According to r2SCAN, PdNb₂Ta₈ (C2/m, monoclinic) (ε_[010] = -0.8%, uniaxial) has a longest Nb–neighbour distance in the first coordination sphere of 2.847 Å and a mean lateral strain ε_lat of 0.290 %. According to PBEsol, NbTi₂Te₄ (C2/m, monoclinic) ((001) biaxial strain, ε = +1.5%) has a longest Nb–neighbour distance in the first coordination sphere of 3.196 Å and a strain perpendicular to the (001) plane of -0.783 %. At the r²SCAN+D3(BJ) level, InNbS3 (P21/m) (+1% biaxial strain in the (100) plane) shows a longest Nb–neighbour distance in the first coordination sphere of 2.623 Å and a strain perpendicular to the (100) plane of -0.555 %. According to r2SCAN, NbGaO₄ (C2/m, monoclinic) ((001) biaxial strain, ε = +4.5%) has a longest Nb–neighbour distance in the first coordination sphere of 2.238 Å and a strain perpendicular to the (001) plane of -2.870 %. According to r2SCAN, Nb₂Ta₃C₅ (Immm, orthorhombic) ((010) biaxial strain, ε = +0.75%) has a longest Nb–neighbour distance in the first coordination sphere of 2.268 Å and a strain perpendicular to the (010) plane of -0.232 %. At the r2SCAN level, Al₆Nb (C2/m, monoclinic) (ε_[001] = +0.8%, uniaxial) shows a longest Nb–neighbour distance in the first coordination sphere of 2.868 Å and a mean lateral strain ε_lat of -0.181 %. According to r2SCAN, Ga₄Nb₃Ti (Pmm2, orthorhombic) has a longest Nb–neighbour distance in the first coordination sphere of 3.185 Å. At the r2SCAN level, NbRh5 (Cmmm) (-1.6% biaxial strain in the (010) plane) shows a longest Nb–neighbour distance in the first coordination sphere of 2.742 Å and a strain perpendicular to the (010) plane of 1.547 %. According to r2SCAN, Ta₃NbC₂ (C2/m, monoclinic) ((001) biaxial strain, ε = +3%) has a longest Nb–neighbour distance in the first coordination sphere of 2.234 Å and a strain perpendicular to the (001) plane of -1.934 %. At the r2SCAN level, NbBiO₄ (Cmc2₁, orthorhombic) (ε_[010] = -1%, uniaxial) shows a longest Nb–neighbour distance in the first coordination sphere of 2.184 Å and a mean lateral strain ε_lat of 0.097 %. According to r²SCAN+D3(BJ), MoNb₂TiS₈ (Imm2, orthorhombic) has a longest Nb–neighbour distance in the first coordination sphere of 2.466 Å. According to r2SCAN, NbTa₂Ti₃Ge₄ (Amm2, orthorhombic) ((001) biaxial strain, ε = +2%) has a longest Nb–neighbour distance in the first coordination sphere of 2.755 Å and a strain perpendicular to the (001) plane of -1.310 %.